Computed values

Formula	Space group	System	Theory	Remark	Result
antipolar o-Hf$_{0.5}$Zr$_{0.5}$O$_2$ (Pbca) doped with 3.12 cat.% Al and with H on 1.56% of the anion sites	-	fully relaxed, single Zr$_{16}$Hf$_{15}$AlO$_{63}$H SQS	PBEsol	not checked against measurements	energy relative to the polar Pca21 phase -7.7 meV per formula unit
InAl3As4	P-43m	interstitial N, an ordered alloy	HSE06	a lower state may be missing; this method missed its lab check	highest stable charge 1 e; lowest stable charge -3 e
monoclinic HfO2	P21/c	Nb on Hf's site next to S on O's site, in its lowest form at each charge	HSE06	the supercell may bias an open shell's anisotropy; its two charges lie on unlike sites or axes; not checked against measurements	transition level above the valence band top at a hydrostatic volume change of -1.5% (+1/0) 3.685 eV; transition level above the valence band top at a hydrostatic volume change of +1.5% (+1/0) 3.604 eV; transition level above the valence band top at -2% biaxial strain in the (001) plane (+1/0) 3.808 eV; transition level above the valence band top at +2% biaxial strain in the (001) plane (+1/0) 3.529 eV; transition level above the valence band top at -1% strain under uniaxial stress along [100] (+1/0) 3.693 eV; transition level above the valence band top at +1% strain under uniaxial stress along [100] (+1/0) 3.583 eV
baddeleyite (zirconia)	-	germanium incorporated on the zirconium sublattice adjacent to yttrium incorporated on the zirconium sublattice, charge 0, spin 1/2, about C1 symmetry, nucleus: Ge with 6 O at 1.86 to 2.02 Å, part of the defect, 2.87 Å from the atom with the most spin	HSE06	a lower, rearranged state exists; the isotropic part lacks core polarization	principal ⁷³Ge hyperfine value (smallest in size) 4.95 MHz; principal ⁷³Ge hyperfine value (middle in size) 5.05 MHz; principal ⁷³Ge hyperfine value (largest in size) 5.60 MHz